{"formula": "Pb2Ti3O8", "sg": "C2/m", "case": "under biaxial strain of +1.5% in the (010) plane, other dimensions fixed", "xc": "DFT (r2SCAN)", "calculated minimum vertical band gap [eV]": 2.225}
{"formula": "SrMoF6", "sg": "R-3", "xc": "hybrid DFT (HSE06)", "volume per atom [Å3/atom]": 21}